Relaxed structures from a DFT study of Ni at the coincidence interface of Mo(110) with Ta-terminated WC-type TaN(0001)

They can include metastable forms and reference structures, such as a clean host or a free molecule. Learned potentials proposed many of the starting structures, and made any amorphous part.

A periodic cell (Mo89N42NiTa56, net moment 0.3 μB), relaxed in r2SCAN with the first 43 atoms held:
188
Lattice="0 7.7175 0 -13.6428 0 0 -0.8689 -1.413 24.5561" pbc="T T T"
Mo -1.758 2.197 0.004
N -2.921 0.584 20.647
N -0.978 2.755 20.648
N -3.889 3.339 20.65
N -1.952 5.534 20.647
N -7.773 -1.166 20.66
N -10.701 -0.664 20.681
N -13.643 -0.034 20.654
N -5.828 1.098 20.654
N -8.746 1.564 20.668
N -11.68 2.104 20.679
N -6.8 3.826 20.656
N -9.723 4.302 20.677
N -12.662 4.89 20.669
N -4.857 6.083 20.653
Ta -3.247 -0.994 22.13
Ta -6.16 -0.54 22.134
Ta -9.056 -0.163 22.14
Ta -11.999 0.39 22.127
Ta -1.297 1.133 22.113
Ta -4.219 1.757 22.135
Ta -7.124 2.152 22.134
Ta -10.029 2.562 22.143
Ta -12.984 3.204 22.12
Ta -2.275 3.939 22.121
Ta -5.192 4.478 22.135
Ta -8.088 4.849 22.136
Ta -11.01 5.319 22.138
Ta -13.963 6.031 22.116
Mo -5.319 0.777 24.472
Mo -13.533 0.854 24.507
Mo -8.064 0.914 24.455
Mo -10.793 0.975 24.521
Mo -3.522 3.332 24.538
Mo -14.448 3.413 24.513
Mo -6.231 3.389 24.458
Mo -11.696 3.512 24.545
Mo -8.98 3.528 24.464
Mo -4.416 5.9 24.501
Mo -12.614 6.034 24.532
Mo -7.147 6.01 24.453
Mo -1.721 5.962 24.546
Mo -9.89 6.125 24.488
Mo -5.385 0.988 2.143
Mo -6.292 3.569 2.136
Mo -7.198 6.154 2.142
Mo -13.56 0.99 2.222
Mo -10.835 1.02 2.188
Mo -8.103 1.015 2.151
Mo -2.657 0.969 2.184
Mo -3.571 3.546 2.171
Mo -11.749 3.587 2.206
Mo -9.01 3.592 2.165
Mo -0.826 3.551 2.208
Mo -12.656 6.147 2.221
Mo -4.48 6.124 2.157
Mo -1.74 6.116 2.192
Mo -9.921 6.166 2.176
Mo -12.65 2.289 4.421
Mo -9.92 2.3 4.412
Mo -7.206 2.295 4.392
Mo -4.48 2.277 4.391
Mo -1.752 2.283 4.412
Mo -2.661 4.849 4.406
Mo -13.564 4.862 4.422
Mo -10.827 4.868 4.416
Mo -8.108 4.868 4.396
Mo -5.391 4.856 4.388
Mo -11.736 7.437 4.421
Mo -9.014 7.445 4.407
Mo -6.299 7.435 4.391
Mo -3.57 7.421 4.396
Mo -0.838 7.432 4.418
Mo -13.56 1.009 6.638
Mo -5.389 0.997 6.639
Mo -2.651 0.997 6.642
Mo -6.299 3.572 6.645
Mo -3.573 3.575 6.627
Mo -0.829 3.576 6.631
Mo -4.482 6.144 6.632
Mo -12.645 6.158 6.649
Mo -7.205 6.15 6.65
Mo -1.741 6.151 6.641
Mo -10.831 1.018 6.653
Mo -8.113 1.011 6.657
Mo -11.744 3.589 6.659
Mo -9.03 3.591 6.67
Mo -9.924 6.159 6.66
Mo -1.739 2.29 8.823
Mo -2.647 4.847 8.835
Mo -9.021 -0.261 8.905
Mo -6.298 -0.294 8.884
Mo -3.557 -0.306 8.851
Mo -0.793 -0.291 8.876
Mo -11.733 -0.227 8.858
Mo -12.659 2.324 8.873
Mo -9.926 2.329 8.909
Mo -7.204 2.288 8.898
Mo -4.48 2.264 8.856
Mo -5.39 4.844 8.867
Mo -13.574 4.887 8.868
Mo -10.863 4.927 8.922
Mo -8.112 4.874 8.905
Mo -2.657 0.97 11.041
Mo -3.572 3.495 11.025
Mo -5.368 0.899 11.092
Mo -8.106 1.016 11.136
Mo -13.572 1.058 11.072
Mo -10.873 1.096 11.101
Mo -6.276 3.5 11.119
Mo -9.037 3.63 11.131
Mo -0.826 3.625 11.082
Mo -11.762 3.726 11.092
Mo -4.473 6.047 11.059
Mo -7.186 6.108 11.129
Mo -1.769 6.147 11.085
Ni -12.615 6.26 11.052
Mo -9.935 6.26 11.116
Ta -9.063 -0.137 13.448
Ta -10.036 2.57 13.449
Ta -11.018 5.316 13.419
Ta -13.919 5.959 13.412
Ta -6.166 -0.499 13.454
Ta -11.995 0.348 13.451
Ta -1.289 1.058 13.475
Ta -4.221 1.759 13.456
Ta -7.135 2.197 13.456
Ta -12.981 3.132 13.471
Ta -2.265 3.901 13.473
Ta -5.192 4.505 13.452
Ta -8.104 4.884 13.454
Ta -3.245 6.7 13.463
N -10.694 -0.665 14.913
N -13.637 -0.073 14.915
N -2.923 0.569 14.941
N -5.829 1.109 14.937
N -8.748 1.576 14.929
N -11.672 2.085 14.913
N -0.974 2.725 14.935
N -3.891 3.337 14.938
N -6.802 3.841 14.935
N -9.727 4.31 14.915
N -12.656 4.853 14.903
N -1.939 5.515 14.929
N -4.858 6.087 14.938
N -7.773 6.565 14.933
Ta -9.083 -0.069 16.348
Ta -12.006 0.47 16.343
Ta -1.289 1.071 16.349
Ta -10.057 2.678 16.346
Ta -12.981 3.24 16.346
Ta -8.11 4.909 16.349
Ta -11.033 5.429 16.337
Ta -13.955 6.012 16.334
Ta -6.161 -0.57 16.351
Ta -4.214 1.652 16.352
Ta -7.135 2.171 16.351
Ta -2.265 3.845 16.351
Ta -5.188 4.404 16.351
Ta -3.238 6.609 16.35
N -10.707 -0.627 17.791
N -13.631 -0.048 17.787
N -2.913 0.544 17.792
N -5.834 1.083 17.795
N -8.757 1.591 17.796
N -11.681 2.134 17.793
N -0.964 2.727 17.792
N -3.888 3.303 17.794
N -6.808 3.825 17.795
N -9.733 4.339 17.794
N -12.656 4.902 17.787
N -1.936 5.497 17.789
N -4.861 6.054 17.794
N -7.782 6.565 17.796
Ta -3.24 -1.103 19.234
Ta -6.161 -0.573 19.238
Ta -9.084 -0.072 19.241
Ta -12.008 0.48 19.238
Ta -1.29 1.082 19.232
Ta -4.214 1.653 19.236
Ta -7.135 2.166 19.239
Ta -10.059 2.677 19.243
Ta -12.982 3.252 19.236
Ta -2.266 3.852 19.233
Ta -5.188 4.402 19.237
Ta -8.109 4.904 19.24
Ta -11.034 5.433 19.24
Ta -13.958 6.027 19.232

A periodic cell (Mo89N42NiTa56, net moment 0.4 μB), relaxed in r2SCAN with the first 43 atoms held:
188
Lattice="0 7.7175 0 -13.6428 0 0 -0.8689 -1.413 24.5561" pbc="T T T"
Mo -1.758 2.197 0.004
N -2.921 0.584 20.647
N -0.978 2.755 20.648
N -3.889 3.339 20.65
N -1.952 5.534 20.647
N -7.773 -1.166 20.66
N -10.701 -0.664 20.681
N -13.643 -0.034 20.654
N -5.828 1.098 20.654
N -8.746 1.564 20.668
N -11.68 2.104 20.679
N -6.8 3.826 20.656
N -9.723 4.302 20.677
N -12.662 4.89 20.669
N -4.857 6.083 20.653
Ta -3.247 -0.994 22.13
Ta -6.16 -0.54 22.134
Ta -9.056 -0.163 22.14
Ta -11.999 0.39 22.127
Ta -1.297 1.133 22.113
Ta -4.219 1.757 22.135
Ta -7.124 2.152 22.134
Ta -10.029 2.562 22.143
Ta -12.984 3.204 22.12
Ta -2.275 3.939 22.121
Ta -5.192 4.478 22.135
Ta -8.088 4.849 22.136
Ta -11.01 5.319 22.138
Ta -13.963 6.031 22.116
Mo -5.319 0.777 24.472
Mo -13.533 0.854 24.507
Mo -8.064 0.914 24.455
Mo -10.793 0.975 24.521
Mo -3.522 3.332 24.538
Mo -14.448 3.413 24.513
Mo -6.231 3.389 24.458
Mo -11.696 3.512 24.545
Mo -8.98 3.528 24.464
Mo -4.416 5.9 24.501
Mo -12.614 6.034 24.532
Mo -7.147 6.01 24.453
Mo -1.721 5.962 24.546
Mo -9.89 6.125 24.488
Mo -5.383 0.976 2.142
Mo -6.29 3.561 2.138
Mo -7.195 6.144 2.141
Mo -13.559 0.98 2.221
Mo -10.834 1.011 2.187
Mo -8.101 1.006 2.151
Mo -2.656 0.961 2.183
Mo -3.569 3.537 2.173
Mo -0.824 3.54 2.206
Mo -11.746 3.575 2.205
Mo -9.007 3.583 2.163
Mo -12.653 6.136 2.221
Mo -4.478 6.116 2.156
Mo -1.738 6.106 2.193
Mo -9.917 6.157 2.174
Mo -12.644 2.27 4.421
Mo -9.915 2.28 4.409
Mo -7.198 2.275 4.39
Mo -4.478 2.261 4.391
Mo -1.746 2.263 4.414
Mo -13.561 4.842 4.418
Mo -10.822 4.848 4.418
Mo -5.387 4.841 4.391
Mo -2.656 4.831 4.405
Mo -8.104 4.852 4.398
Mo -11.731 7.415 4.419
Mo -9.009 7.427 4.404
Mo -6.296 7.419 4.39
Mo -3.566 7.401 4.397
Mo -0.836 7.412 4.415
Mo -13.552 0.976 6.632
Mo -5.385 0.969 6.64
Mo -2.655 0.976 6.629
Mo -6.292 3.546 6.646
Mo -3.568 3.547 6.63
Mo -0.82 3.551 6.642
Mo -12.642 6.128 6.639
Mo -4.474 6.114 6.635
Mo -1.73 6.115 6.646
Mo -10.828 0.989 6.66
Mo -8.116 0.987 6.666
Mo -11.729 3.558 6.652
Mo -9.009 3.555 6.656
Mo -9.915 6.133 6.653
Mo -7.2 6.124 6.652
Mo -0.82 -0.312 8.826
Mo -1.729 2.246 8.827
Mo -2.634 4.807 8.846
Mo -11.735 -0.288 8.881
Mo -9.007 -0.289 8.909
Mo -6.289 -0.326 8.887
Mo -3.557 -0.342 8.852
Mo -4.472 2.234 8.858
Mo -12.654 2.278 8.876
Mo -9.944 2.311 8.925
Mo -7.197 2.256 8.899
Mo -13.517 4.823 8.886
Mo -8.105 4.838 8.905
Mo -5.384 4.812 8.871
Mo -10.814 4.877 8.86
Mo -2.655 0.909 11.027
Mo -3.565 3.45 11.035
Mo -5.359 0.868 11.102
Mo -13.54 1.028 11.069
Mo -8.111 0.98 11.13
Mo -10.836 1.094 11.099
Mo -6.264 3.465 11.121
Mo -0.839 3.542 11.097
Ni -11.68 3.632 11.058
Mo -9.01 3.611 11.124
Mo -4.458 6.002 11.066
Mo -7.182 6.085 11.132
Mo -1.732 6.097 11.068
Mo -12.642 6.168 11.071
Mo -9.953 6.172 11.113
Ta -9.074 -0.144 13.449
Ta -10.051 2.591 13.425
Ta -12.95 3.199 13.411
Ta -8.104 4.874 13.449
Ta -11.027 5.323 13.447
Ta -6.175 -0.506 13.455
Ta -12.003 0.38 13.461
Ta -1.295 1.124 13.473
Ta -4.227 1.773 13.453
Ta -7.145 2.183 13.454
Ta -2.278 3.928 13.469
Ta -5.203 4.506 13.453
Ta -13.967 6.001 13.481
Ta -3.258 6.722 13.461
N -10.703 -0.658 14.914
N -13.644 -0.04 14.93
N -2.926 0.589 14.937
N -5.836 1.114 14.935
N -8.76 1.581 14.92
N -11.688 2.103 14.9
N -0.97 2.753 14.927
N -3.894 3.346 14.939
N -6.807 3.84 14.934
N -9.727 4.319 14.917
N -12.666 4.885 14.914
N -1.957 5.53 14.943
N -4.865 6.094 14.938
N -7.782 6.568 14.931
Ta -9.088 -0.061 16.346
Ta -12.012 0.486 16.345
Ta -1.294 1.089 16.349
Ta -7.141 2.175 16.349
Ta -10.064 2.685 16.34
Ta -12.986 3.255 16.336
Ta -8.114 4.914 16.348
Ta -11.037 5.439 16.343
Ta -6.167 -0.564 16.351
Ta -4.22 1.661 16.35
Ta -2.269 3.856 16.351
Ta -5.193 4.409 16.351
Ta -13.962 6.03 16.351
Ta -3.246 6.622 16.352
N -10.71 -0.62 17.794
N -13.635 -0.035 17.793
N -2.917 0.552 17.793
N -5.838 1.087 17.794
N -8.762 1.596 17.794
N -11.685 2.144 17.79
N -0.964 2.737 17.79
N -3.891 3.309 17.794
N -6.812 3.828 17.795
N -9.736 4.343 17.793
N -12.66 4.909 17.79
N -1.942 5.506 17.793
N -4.865 6.059 17.794
N -7.786 6.569 17.795
Ta -3.243 -1.099 19.235
Ta -6.163 -0.571 19.238
Ta -9.086 -0.069 19.241
Ta -12.009 0.485 19.239
Ta -1.293 1.088 19.232
Ta -4.217 1.656 19.236
Ta -7.137 2.168 19.238
Ta -10.061 2.68 19.241
Ta -12.984 3.257 19.235
Ta -2.268 3.856 19.233
Ta -5.19 4.404 19.237
Ta -8.111 4.906 19.239
Ta -11.035 5.437 19.241
Ta -13.96 6.031 19.235

A periodic cell (Mo89N42NiTa56), relaxed in r2SCAN with the first 43 atoms held:
188
Lattice="0 7.7175 0 -13.6428 0 0 -0.8689 -1.413 24.5561" pbc="T T T"
Mo -1.758 2.197 0.004
N -2.921 0.584 20.647
N -0.978 2.755 20.648
N -3.889 3.339 20.65
N -1.952 5.534 20.647
N -7.773 -1.166 20.66
N -10.701 -0.664 20.681
N -13.643 -0.034 20.654
N -5.828 1.098 20.654
N -8.746 1.564 20.668
N -11.68 2.104 20.679
N -6.8 3.826 20.656
N -9.723 4.302 20.677
N -12.662 4.89 20.669
N -4.857 6.083 20.653
Ta -3.247 -0.994 22.13
Ta -6.16 -0.54 22.134
Ta -9.056 -0.163 22.14
Ta -11.999 0.39 22.127
Ta -1.297 1.133 22.113
Ta -4.219 1.757 22.135
Ta -7.124 2.152 22.134
Ta -10.029 2.562 22.143
Ta -12.984 3.204 22.12
Ta -2.275 3.939 22.121
Ta -5.192 4.478 22.135
Ta -8.088 4.849 22.136
Ta -11.01 5.319 22.138
Ta -13.963 6.031 22.116
Mo -5.319 0.777 24.472
Mo -13.533 0.854 24.507
Mo -8.064 0.914 24.455
Mo -10.793 0.975 24.521
Mo -3.522 3.332 24.538
Mo -14.448 3.413 24.513
Mo -6.231 3.389 24.458
Mo -11.696 3.512 24.545
Mo -8.98 3.528 24.464
Mo -4.416 5.9 24.501
Mo -12.614 6.034 24.532
Mo -7.147 6.01 24.453
Mo -1.721 5.962 24.546
Mo -9.89 6.125 24.488
Mo -8.103 1.012 2.15
Mo -5.386 0.983 2.143
Mo -6.292 3.567 2.138
Mo -7.196 6.151 2.143
Mo -13.566 0.987 2.221
Mo -10.837 1.016 2.189
Mo -2.661 0.968 2.185
Mo -3.573 3.542 2.173
Mo -0.83 3.549 2.207
Mo -11.75 3.582 2.207
Mo -9.009 3.588 2.164
Mo -12.659 6.143 2.22
Mo -4.48 6.121 2.155
Mo -1.744 6.113 2.195
Mo -9.921 6.163 2.175
Mo -12.657 2.285 4.419
Mo -9.921 2.289 4.412
Mo -7.203 2.284 4.394
Mo -4.485 2.274 4.396
Mo -1.757 2.278 4.415
Mo -5.393 4.849 4.391
Mo -2.668 4.845 4.409
Mo -13.573 4.856 4.421
Mo -10.829 4.861 4.414
Mo -8.109 4.863 4.397
Mo -11.742 7.431 4.417
Mo -9.013 7.434 4.404
Mo -6.3 7.426 4.391
Mo -3.576 7.417 4.401
Mo -0.843 7.427 4.417
Mo -5.392 0.989 6.642
Mo -2.67 0.994 6.633
Mo -11.744 3.576 6.647
Mo -3.582 3.563 6.639
Mo -0.848 3.569 6.644
Mo -12.655 6.145 6.641
Mo -4.482 6.132 6.647
Mo -1.758 6.143 6.631
Mo -13.579 1.005 6.651
Mo -10.836 1.009 6.651
Mo -8.108 0.999 6.656
Mo -9.017 3.577 6.654
Mo -6.299 3.567 6.652
Mo -7.193 6.136 6.664
Mo -9.926 6.154 6.653
Mo -0.849 -0.29 8.828
Mo -13.581 4.871 8.84
Mo -11.748 -0.259 8.872
Mo -9.013 -0.272 8.9
Mo -6.293 -0.308 8.897
Mo -3.568 -0.312 8.867
Mo -4.492 2.245 8.853
Mo -12.669 2.31 8.859
Mo -9.92 2.306 8.892
Mo -7.198 2.28 8.902
Mo -1.794 2.293 8.878
Mo -5.361 4.807 8.909
Mo -2.657 4.835 8.879
Mo -10.83 4.881 8.88
Mo -8.106 4.866 8.901
Mo -12.657 6.208 11.045
Mo -5.341 0.933 11.104
Mo -2.67 0.942 11.05
Mo -13.582 1.009 11.069
Mo -8.097 1.014 11.134
Mo -10.844 1.118 11.093
Mo -6.284 3.498 11.109
Ni -3.66 3.453 11.137
Mo -9.017 3.637 11.131
Mo -0.843 3.551 11.089
Mo -11.742 3.677 11.06
Mo -4.466 6.026 11.073
Mo -7.169 6.118 11.129
Mo -1.783 6.079 11.074
Mo -9.929 6.243 11.121
Ta -7.126 2.203 13.45
Ta -10.023 2.585 13.449
Ta -2.282 3.899 13.417
Ta -5.184 4.505 13.423
Ta -11.003 5.315 13.446
Ta -6.163 -0.498 13.457
Ta -9.055 -0.126 13.454
Ta -11.985 0.358 13.453
Ta -1.286 1.082 13.475
Ta -4.21 1.751 13.452
Ta -12.975 3.156 13.464
Ta -8.086 4.893 13.458
Ta -13.966 5.965 13.471
Ta -3.255 6.716 13.464
N -10.695 -0.664 14.913
N -13.631 -0.066 14.924
N -2.92 0.577 14.944
N -5.826 1.114 14.934
N -8.743 1.58 14.929
N -11.674 2.091 14.907
N -0.975 2.732 14.923
N -3.891 3.339 14.928
N -6.797 3.844 14.93
N -9.717 4.312 14.92
N -12.654 4.865 14.912
N -1.955 5.51 14.922
N -4.861 6.088 14.931
N -7.769 6.57 14.935
Ta -9.081 -0.065 16.35
Ta -12.006 0.474 16.346
Ta -1.289 1.075 16.349
Ta -4.213 1.655 16.347
Ta -7.132 2.173 16.349
Ta -10.056 2.679 16.347
Ta -12.981 3.244 16.346
Ta -2.265 3.846 16.337
Ta -5.185 4.405 16.341
Ta -11.03 5.431 16.346
Ta -13.957 6.016 16.346
Ta -3.24 6.611 16.349
Ta -6.159 -0.567 16.351
Ta -8.106 4.912 16.35
N -10.705 -0.625 17.794
N -13.631 -0.044 17.79
N -2.913 0.546 17.791
N -5.832 1.085 17.793
N -8.756 1.592 17.796
N -11.68 2.136 17.793
N -0.964 2.73 17.788
N -3.887 3.305 17.788
N -6.805 3.826 17.793
N -9.731 4.339 17.795
N -12.656 4.903 17.791
N -1.939 5.497 17.788
N -4.86 6.055 17.791
N -7.78 6.567 17.796
Ta -3.24 -1.102 19.233
Ta -6.16 -0.572 19.238
Ta -9.083 -0.071 19.242
Ta -12.007 0.481 19.239
Ta -1.291 1.084 19.231
Ta -4.214 1.654 19.235
Ta -7.134 2.167 19.238
Ta -10.058 2.677 19.244
Ta -12.982 3.253 19.236
Ta -2.266 3.853 19.23
Ta -5.187 4.402 19.235
Ta -8.108 4.905 19.24
Ta -11.033 5.434 19.242
Ta -13.958 6.028 19.234

A periodic cell (Mo89N42NiTa56), relaxed in r2SCAN with the first 43 atoms held:
188
Lattice="0 7.7175 0 -13.6428 0 0 -0.8689 -1.413 24.5561" pbc="T T T"
Mo -1.758 2.197 0.004
N -2.921 0.584 20.647
N -0.978 2.755 20.648
N -3.889 3.339 20.65
N -1.952 5.534 20.647
N -7.773 -1.166 20.66
N -10.701 -0.664 20.681
N -13.643 -0.034 20.654
N -5.828 1.098 20.654
N -8.746 1.564 20.668
N -11.68 2.104 20.679
N -6.8 3.826 20.656
N -9.723 4.302 20.677
N -12.662 4.89 20.669
N -4.857 6.083 20.653
Ta -3.247 -0.994 22.13
Ta -6.16 -0.54 22.134
Ta -9.056 -0.163 22.14
Ta -11.999 0.39 22.127
Ta -1.297 1.133 22.113
Ta -4.219 1.757 22.135
Ta -7.124 2.152 22.134
Ta -10.029 2.562 22.143
Ta -12.984 3.204 22.12
Ta -2.275 3.939 22.121
Ta -5.192 4.478 22.135
Ta -8.088 4.849 22.136
Ta -11.01 5.319 22.138
Ta -13.963 6.031 22.116
Mo -5.319 0.777 24.472
Mo -13.533 0.854 24.507
Mo -8.064 0.914 24.455
Mo -10.793 0.975 24.521
Mo -3.522 3.332 24.538
Mo -14.448 3.413 24.513
Mo -6.231 3.389 24.458
Mo -11.696 3.512 24.545
Mo -8.98 3.528 24.464
Mo -4.416 5.9 24.501
Mo -12.614 6.034 24.532
Mo -7.147 6.01 24.453
Mo -1.721 5.962 24.546
Mo -9.89 6.125 24.488
Mo -5.384 0.973 2.144
Mo -6.288 3.557 2.14
Mo -7.195 6.14 2.141
Mo -13.563 0.976 2.221
Mo -10.835 1.005 2.189
Mo -8.1 1.001 2.152
Mo -2.659 0.956 2.185
Mo -3.57 3.532 2.171
Mo -0.828 3.536 2.209
Mo -11.748 3.57 2.205
Mo -9.006 3.579 2.163
Mo -12.658 6.133 2.221
Mo -4.479 6.11 2.157
Mo -1.742 6.104 2.195
Mo -9.919 6.151 2.175
Mo -12.651 2.263 4.42
Mo -9.917 2.272 4.409
Mo -7.199 2.267 4.393
Mo -4.48 2.253 4.395
Mo -1.753 2.256 4.417
Mo -13.566 4.834 4.417
Mo -10.826 4.841 4.414
Mo -8.103 4.84 4.397
Mo -5.388 4.829 4.392
Mo -2.662 4.825 4.409
Mo -11.738 7.411 4.417
Mo -9.009 7.416 4.406
Mo -6.293 7.406 4.394
Mo -3.571 7.396 4.402
Mo -0.84 7.406 4.419
Mo -13.569 0.966 6.646
Mo -5.385 0.962 6.65
Mo -2.665 0.96 6.641
Mo -11.737 3.544 6.644
Mo -3.566 3.529 6.647
Mo -0.837 3.54 6.632
Mo -4.476 6.101 6.639
Mo -1.75 6.108 6.634
Mo -10.828 0.977 6.651
Mo -8.103 0.971 6.653
Mo -9.01 3.549 6.653
Mo -6.281 3.53 6.663
Mo -12.658 6.121 6.652
Mo -9.92 6.124 6.653
Mo -7.194 6.11 6.656
Mo -3.573 -0.372 8.849
Mo -13.572 4.822 8.831
Mo -11.743 -0.298 8.867
Mo -9.003 -0.308 8.899
Mo -6.282 -0.341 8.895
Mo -0.874 -0.313 8.874
Mo -7.19 2.246 8.899
Mo -4.442 2.187 8.902
Mo -1.738 2.222 8.876
Mo -12.659 2.269 8.852
Mo -9.91 2.269 8.889
Mo -10.822 4.847 8.879
Mo -8.097 4.829 8.903
Mo -5.374 4.788 8.892
Mo -2.644 4.791 8.862
Ni -2.732 0.807 11.136
Mo -13.557 0.947 11.078
Mo -5.362 0.852 11.094
Mo -8.089 0.989 11.135
Mo -10.826 1.074 11.081
Mo -3.545 3.395 11.061
Mo -6.244 3.468 11.124
Mo -0.856 3.47 11.089
Mo -11.736 3.623 11.051
Mo -9.004 3.602 11.13
Mo -4.426 6.014 11.085
Mo -1.74 6.039 11.062
Mo -12.652 6.14 11.05
Mo -7.171 6.08 11.133
Mo -9.924 6.211 11.113
Ta -6.168 -0.502 13.45
Ta -1.322 1.141 13.416
Ta -4.221 1.784 13.417
Ta -10.037 2.586 13.447
Ta -11.013 5.325 13.447
Ta -9.061 -0.128 13.451
Ta -11.999 0.386 13.457
Ta -7.128 2.189 13.458
Ta -12.993 3.182 13.47
Ta -2.288 3.962 13.475
Ta -5.203 4.509 13.457
Ta -8.096 4.884 13.456
Ta -13.967 6.026 13.467
Ta -3.252 6.727 13.457
N -10.705 -0.654 14.909
N -13.649 -0.03 14.915
N -2.928 0.595 14.928
N -5.832 1.118 14.929
N -8.749 1.582 14.926
N -11.683 2.108 14.909
N -0.986 2.756 14.922
N -3.898 3.352 14.933
N -6.804 3.846 14.937
N -9.727 4.317 14.918
N -12.661 4.888 14.914
N -1.954 5.545 14.946
N -4.863 6.102 14.936
N -7.777 6.571 14.932
Ta -6.165 -0.56 16.349
Ta -9.088 -0.06 16.348
Ta -12.012 0.489 16.344
Ta -1.296 1.092 16.335
Ta -4.217 1.665 16.34
Ta -10.062 2.687 16.347
Ta -12.987 3.259 16.346
Ta -11.038 5.441 16.345
Ta -13.962 6.036 16.346
Ta -3.245 6.628 16.348
Ta -7.138 2.178 16.35
Ta -2.271 3.861 16.351
Ta -5.192 4.414 16.351
Ta -8.113 4.917 16.351
N -10.71 -0.618 17.793
N -13.637 -0.031 17.788
N -2.917 0.557 17.787
N -5.835 1.089 17.792
N -8.76 1.597 17.795
N -11.685 2.145 17.792
N -0.968 2.738 17.788
N -3.891 3.311 17.791
N -6.81 3.83 17.795
N -9.735 4.345 17.795
N -12.66 4.913 17.791
N -1.942 5.51 17.791
N -4.863 6.063 17.793
N -7.785 6.571 17.795
Ta -3.242 -1.097 19.234
Ta -6.162 -0.57 19.237
Ta -9.085 -0.068 19.242
Ta -12.01 0.486 19.238
Ta -1.293 1.089 19.229
Ta -4.216 1.658 19.233
Ta -7.136 2.169 19.239
Ta -10.06 2.68 19.243
Ta -12.985 3.258 19.236
Ta -2.268 3.858 19.232
Ta -5.189 4.406 19.237
Ta -8.111 4.907 19.24
Ta -11.036 5.438 19.242
Ta -13.961 6.033 19.233
